{"formula": "bare C54-TiSi2(001)", "case": "Co atom (bonded to 7 C, and to Si and Ti of the surface) of intact adsorbed CoCp(CO)2, coverage 0.64 per nm²", "xc": "r²SCAN+rVV10", "remark": "the thin slab distorts; the surface is metastable, as it has a lower form; at best metastable, as a reacted form is lower; a bond of the surface opens", "shortest Co–C bond length [angstrom]": 1.81, "maximum Co–C bond length [angstrom]": 2.09, "interatomic distance of the Co-Si bond (adsorbate to substrate) [angstrom]": 2.54, "interatomic distance of the Co-Ti bond (adsorbate to substrate) [angstrom]": 2.69, "vertical position with respect to the top non-H surface atom prior to adsorption [angstrom]": 2.1}
{"formula": "CH3-terminated amorphous SiO2 (4.1 Si-CH3 nm⁻²)", "case": "Co atom (in a molecule with no bond to the surface; bonded to 5 C and Co; one of 2 alike) of intact adsorbed dicobalt hexacarbonyl tert-butylacetylene, areal coverage of 0.69 per square nanometer", "xc": "r²SCAN+rVV10", "remark": "one small patch, and a learned potential made the glass", "shortest Co–C bond length [angstrom]": 1.76, "maximum Co–C bond length [angstrom]": 1.97, "r(Co-Co) [angstrom]": 2.45, "vertical position with respect to the top non-H surface atom prior to adsorption [angstrom]": 2.3}
{"formula": "bare RuAl(110)", "case": "Co atom (bonded to 5 C and Co) of intact adsorbed dicobalt hexacarbonyl tert-butylacetylene, coverage 1.00 per nm²", "xc": "r²SCAN+rVV10", "remark": "at best metastable, as a reacted form is lower", "shortest Co–C bond length [angstrom]": 1.75, "maximum Co–C bond length [angstrom]": 1.97, "r(Co-Co) [angstrom]": 2.50, "vertical position with respect to the top non-H surface atom prior to adsorption [angstrom]": 3.9}
{"formula": "0.25 ML O(fcc)/Ir(111)-(2×2)", "case": "Co atom (bonded to 5 C and Co) of intact adsorbed dicobalt hexacarbonyl tert-butylacetylene, areal coverage of 0.98 per square nanometer", "xc": "r²SCAN+rVV10", "remark": "at best metastable, as a reacted form is lower", "shortest Co–C bond length [angstrom]": 1.77, "maximum Co–C bond length [angstrom]": 2.04, "r(Co-Co) [angstrom]": 2.45, "vertical position with respect to the top non-H surface atom prior to adsorption [angstrom]": 2.5}
{"formula": "Si(100)-p(2×2) (clean, buckled dimers)", "case": "Co atom (bonded to 3 C and N, and to Si of the surface) of intact adsorbed Co(CO)3(NO), areal coverage of 0.85 per square nanometer", "xc": "r²SCAN+rVV10", "shortest Co–C bond length [angstrom]": 1.75, "maximum Co–C bond length [angstrom]": 1.93, "d_Co-N [angstrom]": 1.87, "interatomic distance of the Co-Si bond (adsorbate to substrate) [angstrom]": 2.42, "vertical position with respect to the top non-H surface atom prior to adsorption [angstrom]": 1.7}